Simulation summary

Compound & Symmetry & Method & Remark & Result \\
\hline
PbFCl-type BaHBr (001) on top of tetragonal CuGaS2 (110) & - & r2SCAN+rVV10 with HSE06 band edges & - & valence offset (film less substrate) -0.479 eV; conduction offset (film less substrate) 1.42 eV \\
fcc Cu (111) on top of fluorite CaF2 (111) & - & r2SCAN+rVV10 & - & shortest distance across 2.47 Å; interface dipole 0.899 eV \\
orthorhombic Ag2GeO3 (001) on top of rhombohedral MgCO3 (10-14) & - & r2SCAN+rVV10 with HSE06 band edges & - & valence offset (film less substrate) 1.99 eV; conduction offset (film less substrate) -3.92 eV \\
Be2Sn2SbP3 & C2 & DFT-r2SCAN & - & formation energy -0.19 eV/atom \\
cubic Ca3AsCl3 & Pm-3m & DFT-r2SCAN & - & formation energy -2.32 eV/atom \\
tetragonal CuInS2 (110) on top of cubic SrTiO3 (110) & - & r2SCAN+rVV10 & - & work of separation 1.14 J/m²; shortest distance across 2.23 Å; interface dipole 0.895 eV \\
Pmmn Ag3Sn(100) on I4/mcm BaTe2(101) & - & r2SCAN+rVV10 & this method failed a lab check: work of separation & work of separation 0.976 J/m² \\
hexagonal Nb2AlC (0001) on top of orthorhombic SrBi2Ta2O9 (110) & - & r2SCAN+rVV10 & this method failed a lab check: work of separation & work of separation 3.93 J/m² \\